DFT results

Formula	Space group	System	Theory	Result
CaMnZnF6	#149	-	HSE	largest spin moment on one atom 4.647 μB
Cu6Sn	#166	+2.25% (10-10) biaxial strain	r²SCAN	lattice constant a 4.092 Å; lattice constant c 18.60 Å; density 9.024 g/cm³; mean distance to the nearest neighbour 2.478 Å; shortest distance from Sn to its first shell of neighbours 2.628 Å; longest distance from Sn to its first shell of neighbours 2.672 Å